Calculated properties

hexagonal perovskite BaNiO3 by r2SCAN+U → bulk modulus K 99 GPa
titanium gallium germanide TiGaGe in #63 by r²SCAN → bulk modulus K 116 GPa
orthorhombic MnNiGe by r²SCAN → bulk modulus K 119 GPa
Sr2NiCu intermetallic in #194 by r2SCAN+rVV10 → bulk modulus K 28 GPa
Nd2NiMnO6 double perovskite by r2SCAN+U → bulk modulus K 176 GPa
potassium nickel oxide K2NiO2 in #139 by r2SCAN+U → bulk modulus K 34 GPa
manganese tin oxide MnSn2O6 in #136 by r²SCAN → bulk modulus K 219 GPa
V2GaSn2 intermetallic in #64 by r²SCAN → bulk modulus K 101 GPa
Hf4C3 in R-3m by r²SCAN → bulk modulus K 183 GPa
yttrium sulfide YS2 in #14 by r²SCAN → bulk modulus K 85 GPa
Ge1 Rb2 S3 in #12 by r2SCAN+rVV10 → bulk modulus K 20 GPa
zirconium titanium nitride ZrTi3N in #221 by r²SCAN → bulk modulus K 154 GPa